acac_ad + CH3CH2OH_ad → Hacac_ad + CH3CH2O_ad on the (0001) surface of Ru (Hacac: acetylacetone (enol), acac: acetylacetonate) was studied in harmonic transition-state theory on rev-vdW-DF2 (remark: this method missed its lab check on barriers), where its log10 of the forward rate constant in site⁻¹ s⁻¹ at 200 °C and unit coverages equals 13.0, its log10 of the forward rate constant in site⁻¹ s⁻¹ at 300 °C and unit coverages equals 12.9, its log10 of the forward rate constant in site⁻¹ s⁻¹ at 400 °C and unit coverages equals 12.9 and its log10(k_rev/s⁻¹) at 300 °C, per site at unit coverages equals 11.9.